Computed values

Pt₂S₃ (platinum sesquisulfide) in R3̄m by r2SCAN+rVV10 → shear modulus 39 GPa, Young's modulus 95 GPa
Ni₇Be in Fm3̄m by phonons alone in PBEsol, with the spins held in order, at 300 K → phonon-limited mean free path of electrons at 300 K 33.5 nm, phonon-limited resistivity at 300 K 3.33 μΩ cm